With DFT (r2SCAN), we obtain for the recoil ejection of SiCl from the surface of initially bare Si(100), with buckled dimers (p(2×2)), then modified (added HCl: 1.7 per nm²) (kick along the outward normal to the group SiCl as a whole, which has 3 Si-Si bonds to the surface and whose Si lies 1.94 Å below the highest atom, 1.18 nm² cell at 0 K) (remark: this method missed its lab check on differences between elements' cohesive energies) a ΔE for removal of neutral SiCl to infinity (all atoms frozen) of 6.15 eV.
With ωB97X-D3(BJ), we obtain for the product adduct in the gas-phase ligand-exchange reaction of BBr2CH2CH3 with Zn(C2H5)2 to give BBr(CH2CH3)2 and Zn(C2H5)Br (spin-zero state) a boron–bromine distance for the bond that the reaction cleaves of 2.19 Å, a Mayer bond order (MBO) of the B–Br bond cleaved during the reaction of 0.64, a zinc–carbon distance for the bond that the reaction cleaves of 3.51 Å, a Mayer bond order (MBO) of the Zn–C bond cleaved during the reaction of 0.00, a B–C separation for the bond created by the reaction of 1.59 Å and a boron-carbon bond order from Mayer analysis for the bond that the reaction forms of 1.16.
Calculations on a 4-atom Fe cluster on a free monolayer of MoS2, with one top S in 16 missing (lowest form found, unreacted with the surface) with r²SCAN+rVV10 (remark: this method missed its lab check; rests on an intact structure that is metastable against reacting with the surface) yield an E_form per atom (vs. bulk metal) of 1.49 eV and an E_b = (E_slab + n E_atom − E_cluster/slab)/n of 3.40 eV.
Calculations on an O atom (bonded to C, and to Ru of the surface; one of 3 alike) of intact adsorbed Co(CO)3(NO) on Ru(0001) with a quarter monolayer of atomic oxygen adsorbed at hcp hollows in a (2×2) arrangement (surface coverage 0.99 nm⁻²) with RPBE ΔSCF on r²SCAN+rVV10 geometries (remark: its lab check passed, but had no case like this) yield a binding energy of the O 1s photoemission line (zero at the Fermi level, calibrated using one measured line) of 530.99 eV.
Calculations on the gas-phase dissociation Y(NMe2)2(OH) → Y(NMe2)(OH) + NMe2 with CCSD(T)//ωB97X-D3(BJ) (remark: not checked against measurements) yield a BDE at 0 K of 3.57 eV.
With r²SCAN+rVV10//rev-vdW-DF2, we obtain for HfBr* + H* ⟶ Hf* + HBr* over the Si termination of HfSi(210) (axes b < c < a) (remark: this method puts whole depositions too far uphill) a surface reaction energy ΔE, each adsorbate in its own cell of 2.67 eV.
With r²SCAN+rVV10//rev-vdW-DF2, we obtain for CH3OH(ad) → CH2OH(ad) + H(ad) on EtCp/Mo(110) (EtCp precoverage 2.3 × 10¹⁴ cm⁻²) (slab area 1.75 × 10⁻¹⁴ cm² per cell) (remark: not checked against measurements) a surface reaction energy ΔE, each adsorbate in its own cell of -0.86 eV.
Calculations on the V_O-H_i complex in hafnium zirconate (HfZrO4) [#7] (O position, neighbour shell 2 Hf + 1 Zr averaging 2.11 Å, spin moment 1 μB at q = +2, 0 μB at q = +1, metastable at q = +1) with HISS (remark: one charge is never the lowest (negative U); the pair isn't bound at some charges; this method missed its lab check) yield a (+2/+1) CTL above the VBM of 4.75 eV and a (+2/+1) CTL below the CBM of 1.75 eV.
Calculations on Cd_Ga in zinc-blende gallium(III) phosphide (charge -1, atom: Ga with 4 P at 2.32 to 2.37 Å, 3.9 Å from the defect) with HSE06 ΔSCF on r²SCAN geometries (remark: such values missed their lab check, which had only other elements; one k-point can split like atoms by about 0.3 eV) yield a Ga 2p core-level shift relative to the perfect crystal of -0.34 eV.
With DFT (r2SCAN), we obtain for layered hexagonal (held flat) GaN with As on 2.08% of the anion sites (stress-free, Ga48N47As cell) (remark: not checked against measurements) a unit-cell edge length a of 3.313 Å and a unit-cell parameter c of 4.840 Å.
With LC-ωPBE-D3(BJ)/SMD//B3LYP-D4, we obtain for the aqueous cleavage of the Sn-O bond of Sn(CH3)2(OH)-OSn(OH)2CH3 (a cluster model of a tin-oxo resist) by F⁻ (3 extra explicit H2O, [etchant] = 1 M, incoming ligand coordinates to the metal first) (remark: this method missed its lab check; rough, as its top isn't a saddle; the metal has fewer neighbors than in many solids, so may react far more easily than its film; the metal may hold too few waters; ωB97M-V's barriers on metals are below measured ones; forms with a further bridge, which can be much lower, were left out) a Δ‡G at 25 °C (greatest increase from the reactants or any preceding local minimum) of 26.9 kJ/mol and a log10 k (Eyring, per bond, k in s⁻¹, 25 °C, 1 M etchant) of 8.1.
With PW6B95-D3(BJ)//ωB97X-D3(BJ), we obtain for the protonolysis reaction WH3Br2(g) + H2(g) → WH4Br(g) + HBr(g) (remark: the same calculation in ωB97M-V missed its lab check on transition metals' reaction enthalpies; strong spin-orbit coupling is left out) an enthalpy change from reactants to products at 298 K of 152.6 kJ/mol.